We ran DFT-r2SCAN on a neutral B interstitial in Y3PdIn2Al3 [P31m] (27-atom cell, from the pure elements) and found that its formation energy E_f is 1.49 eV.
We ran PET-OMat-S+D3(BJ) (machine-learned potential) on a neutral bromine vacancy (V_Br) (1-fold site) in tellurium tetrabromide [#15] (30-site supercell, μ_Te at the Te-rich limit) and found that its formation energy E_f is 0.70 eV.
When a neutral selenium antisite on the indium site (Se_In) (site 1 of 3) in a sheet of ordered In₀.₈₇₅Ga₀.₁₂₅Se (relative to the pure elements, supercell of 32 atoms) is calculated with DFT-HSE06 (remark: doubtful: it includes the strain energy of another functional's geometry), the formation energy E_f is 2.48 eV.
When a neutral vanadium vacancy (Vac_V) in SrVNiAs₂ [#119] (relative to the pure elements, supercell of 25 atoms) is calculated with optPBE-vdW (remark: doubtful: it includes the strain energy of another functional's geometry), the formation energy E_f is 0.44 eV.
When a neutral yttrium vacancy (V_Y) in YCu₆O₈ [#225] (relative to the pure elements, supercell of 60 atoms) is calculated with MACE-MPA-0 (machine-learned potential), the formation energy E_f is 10.88 eV.
We ran DFT-PBEsol on a neutral Se-on-Te antisite (site 1 of 2) in Fr3TeSe [P3] (30-atom cell, from the pure elements) and found that its formation energy E_f is -0.06 eV.
We ran DFT-r2SCAN on a neutral strontium vacancy (V_Sr) (9-fold site) in Sr₅Au₂Ga [#69] (relative to the pure elements, supercell of 32 atoms) and found that its formation energy E_f is 1.42 eV.
When a neutral thorium vacancy (V_Th) in K₂ThSnSe₄ [#10] (relative to the pure elements, supercell of 32 atoms) is calculated with SevenNet-0 (machine-learned potential), the formation energy E_f is 5.37 eV.
We ran DFT-r2SCAN on a neutral gallium self-interstitial (Gaᵢ) in EuGa₄ [#139] (25-site supercell, μ_Ga at the Ga-rich limit) and found that its formation energy E_f is 3.20 eV.
We ran MACE-MPA-0 (machine-learned potential) on a neutral Se-on-Ag antisite in Ag3VSe4 [P-43m] (32-atom cell, from the pure elements) and found that its formation energy E_f is 0.94 eV.
We ran PET-OMAD-S (machine-learned potential) on a neutral strontium vacancy (V_Sr) in Sr₂PtH₄ [#139] (relative to the pure elements, supercell of 35 atoms) and found that its formation energy E_f is 5.19 eV.
We ran DFT-HSE06 on a neutral Sr vacancy in SrAuF4 [I4/mcm] (24-atom cell, from the pure elements) (remark: doubtful: it includes the strain energy of another functional's geometry) and found that its formation energy E_f is 7.99 eV.
When a neutral chlorine vacancy (V_Cl) in Rb₂LiLuCl₆ [#225] (relative to the pure elements, supercell of 40 atoms) is calculated with DFT-PBEsol, the formation energy E_f is 4.48 eV.
When a neutral copper vacancy (V_Cu) (14-fold site) in Pd₅Cu₅B₂ [#216] (relative to the pure elements, supercell of 24 atoms) is calculated with DFT-PBEsol, the formation energy E_f is 1.27 eV.
When a neutral scandium vacancy (V_Sc) (6-fold site) in Sc₃BC₃ [#123] (relative to the pure elements, supercell of 28 atoms) is calculated with SOGGA (remark: doubtful: it includes the strain energy of another functional's geometry), the formation energy E_f is 7.77 eV.
When a neutral antimony self-interstitial (Sbᵢ) in Pd₃NiSb₈ [#148] (relative to the pure elements, supercell of 24 atoms) is calculated with r2SCAN+SOC (remark: doubtful: it includes the strain energy of another functional's geometry), the formation energy E_f is 2.58 eV.